r2SCAN meta-GGA predicts that Zn$_{3}$In$_{2}$Te$_{2}$ in R$\bar{3}$m (at the lattice parameters of Ni$_{3}$In$_{2}$Te$_{2}$) has a calculated energy gap of 0.00 eV. optB88-vdW predicts that Tl$_{2}$Li$_{3}$I$_{5}$ in C2/m has a calculated energy gap of 2.97 eV.